{"formula": "bare tetragonal SrTiO3(001), TiO2-ended", "case": "etch step NF3(g) → F (on 1 Ti) + NF2 (on 1 Ti), where the NF2 is held only through its F, with no bond from its N to the surface (NF3 breaking its N-F bond), 1.21 nm² cell", "xc": "RPBE//r2SCAN+rVV10", "remark": "not checked against measurements; a far lower form of the product probably exists", "energy of the product relative to the separated reactants [eV]": -0.76}
{"formula": "bare β-Si3N4(0001)", "case": "reaction Si2Cl6 → SiCl3* + SiCl3* (dissociative adsorption; SiCl3 = trichlorosilyl), 1.50 nm² cell", "xc": "rev-vdW-DF2//r2SCAN+rVV10", "remark": "not checked against measurements; other bonds change too", "E(product) − E(separated reactants) [eV]": -4.94}
{"formula": "CH₃CH* → CH₃C* + H* on the Al-terminated Al₃Ti(110) surface", "xc": "r2SCAN+rVV10//rev-vdW-DF2", "remark": "not checked against measurements", "reaction energy E_rxn, non-interacting separate adsorbates [eV]": 0.22}
{"formula": "c-[C(CHCH₂)CHCHCHCHCH]* + O* → c-[C(CHCH)CHCHCHCHCH]* + OH* on Mo(111)", "xc": "r2SCAN+rVV10//rev-vdW-DF2", "remark": "not checked against measurements", "reaction energy E_rxn, non-interacting separate adsorbates [eV]": 0.57}
{"formula": "reaction Ru(acac)2(CO)* → Ru(acac)2* + CO* on Ru(10-15)", "case": "acac: acetylacetonate", "xc": "optB88-vdW//rev-vdW-DF2", "remark": "this method puts whole depositions too far uphill", "reaction energy E_rxn, non-interacting separate adsorbates [eV]": -0.32}
{"formula": "clean Si(001)-2×1 with rebonded SB steps", "case": "reaction SiHCl(g) → SiHCl* (addition to dangling bonds; the Si atom bridges the two sites) at two neighbouring rebonded atoms at a step's foot (bare Si and bare Si), 4.73 nm² cell", "xc": "rev-vdW-DF2//r2SCAN+rVV10", "remark": "not checked against measurements; a structure isn't fully relaxed; its electronic state is in doubt; the steps were kept buckled, though a level form with spins is lower in some methods", "E(product) − E(separated reactants) [eV]": -3.17}
{"formula": "pristine (100) surface of TiN", "case": "reaction RuCp2 → C10H9Ru* + H* (by C-H scission, on the surface's metal atoms; RuCp2 = bis(cyclopentadienyl)ruthenium) at a full inhibitor layer of acetic acid (bound by AcOH → C2H3O2* + ½ H2; 5.6 per nm²), less one molecule per cell,, surface cell area 1.78 nm²", "xc": "rev-vdW-DF2//r2SCAN+rVV10", "remark": "not checked against measurements; other bonds change too", "reaction energy to the adsorbed products, relative to the separated reactants [eV]": 0.81}
{"formula": "Al(CH₃CH(CH₂)CH₃)3(ad) + TiF₄(ad) → Al(CH₃CH(CH₂)CH₃)3F(ad) + TiF₃(ad) on γ-TiAl(110) (Al-terminated)", "xc": "rev-vdW-DF2", "remark": "this method puts whole depositions too far uphill", "reaction energy E_rxn, non-interacting separate adsorbates [eV]": 0.25}